DFT results

Q: What does MS2 give for the (010) surface plane of Sb4SeTe5 [C2/m, no. 12] (4.2 Å slab) (remark: doubtful: it includes the strain energy of another functional's geometry)?
A: The γ_surf is 0.20 J/m².

Task: estimate the MACE-MPA-0+D3(BJ) (machine-learned potential) result for the (11-20) surface plane of HgZnS2 [R3m, no. 160] (7.9 Å slab).
Answer: γ_surf 0.42 J/m²

Q: What does GGA-PBE give for the (100) surface plane of LiMnAs [P4/nmm, no. 129] (5.7 Å slab) (remark: not the ground state; doubtful: it includes the strain energy of another functional's geometry)?
A: The γ_surf is 0.65 J/m².

Q: What does GGA-PBEsol give for the (100) surface of YNi2B2C [I4/mmm] (7.0 Å film)?
A: The γ_surf is 2.44 J/m².

Task: estimate the WC result for the (100) surface of PtNiGe2 [Pmn21] (5.4 Å film) (remark: doubtful: it includes the strain energy of another functional's geometry).
Answer: γ_surf 1.61 J/m²

Task: estimate the GGA-PBE result for the (010) surface plane of Ir3Pt [Pmmn, no. 59] (5.8 Å slab) (remark: doubtful: it includes the strain energy of another functional's geometry).
Answer: γ_surf 2.63 J/m²

Task: estimate the PBE+D3(BJ) result for the (11-20) surface plane of CsICl2 [R-3m, no. 166] (15.0 Å slab) (remark: doubtful: it includes the strain energy of another functional's geometry).
Answer: γ_surf 0.17 J/m²

Q: What does GGA-PBE give for the (100) surface plane of CoCuAl [I4mm, no. 107] (4.3 Å slab)?
A: The γ_surf is 2.13 J/m².

Task: estimate the PET-OMat-S (machine-learned potential) result for the (100) surface of AgAl3 [C2/m] (14.3 Å film).
Answer: γ_surf 0.64 J/m²

Task: estimate the PET-MAD-S 1.6 (machine-learned potential) result for the (001) surface plane of Nb (16.5 Å slab).
Answer: γ_surf 2.51 J/m²
Experimentally, Nb (Im-3m) has a mean surface energy of 2.1 J/m² (high temperature, near melting point).

Task: estimate the PET-OMat-S (machine-learned potential) result for the (100) surface of LaNiGa2 [Cmmm] (10.7 Å film).
Answer: γ_surf 1.02 J/m²

Q: What does PBE+D3(BJ) give for the (110) surface plane of MgLiBi [F-43m, no. 216] (11.4 Å slab) (remark: doubtful: it includes the strain energy of another functional's geometry)?
A: The γ_surf is 0.61 J/m².

Task: estimate the r²SCAN result for the (11-20) surface of Pb3SSeTe [P3m1] (6.6 Å film) (remark: doubtful: it includes the strain energy of another functional's geometry).
Answer: γ_surf 0.46 J/m²

Task: estimate the GGA-PBEsol result for the (010) surface plane of MgZn2Se3 [Imm2, no. 44] (6.1 Å slab).
Answer: γ_surf 0.43 J/m²

Q: What does PET-OMat-S (machine-learned potential) give for the (110) surface plane of galena (PbS) [Fm-3m, no. 225] (8.5 Å slab)?
A: The γ_surf is 0.25 J/m².

Q: What does r²SCAN give for the (001) surface plane of Cu2MnSn [Cmcm, no. 63] (8.6 Å slab) (remark: doubtful: it includes the strain energy of another functional's geometry)?
A: The γ_surf is 0.87 J/m².

Task: estimate the PET-OMAD-S (machine-learned potential) result for the (10-10) surface plane of NiAs-type AuSn (7.6 Å slab).
Answer: γ_surf 0.65 J/m²

Q: What does LDA give for the (11-20) surface plane of Cd2SeTe [R3m, no. 160] (8.9 Å slab)?
A: The γ_surf is 0.34 J/m².

Task: estimate the r²SCAN+rVV10 result for the (311) surface of PdAl2 [Fm-3m] (8.9 Å film).
Answer: γ_surf 1.87 J/m²

Q: What does MEAM (force field) give for the (10-10) surface plane of C14 Laves phase NbFe2 [P6_3/mmc, no. 194] (8.1 Å slab)?
A: The γ_surf is 2.50 J/m².

Q: What does GGA-PBEsol give for the (001) surface of YNbO4 [P2/c] (10.5 Å film) (remark: doubtful: the cells may differ in a second way, such as a distortion that only some of them made, so their differences needn't come from the stated change)?
A: The γ_surf is 1.01 J/m².

Task: estimate the vdW-DF-cx result for the (11-20) surface of Al3PAs2 [P3m1] (9.9 Å film) (remark: doubtful: it includes the strain energy of another functional's geometry).
Answer: γ_surf 1.01 J/m²

Q: What does rigid-ion Morse (force field) give for the (010) surface plane of Sc2TiSiO7 [Cm, no. 8] (13.0 Å slab)?
A: The γ_surf is 1.51 J/m².

Q: What does PW91 give for the (100) surface plane of AuCu2Sn [Ama2, no. 40] (6.7 Å slab) (remark: doubtful: it includes the strain energy of another functional's geometry)?
A: The γ_surf is 0.97 J/m².